Calculated properties

* GaAl3In8P12 (P1): PBE+D4 electron band mass 0.10 m₀
* Sn2AsBr (Pmn21): rev-vdW-DF2 (remark: doubtful: the gap is so narrow that the bands may be inverted) electron band mass 0.20 m₀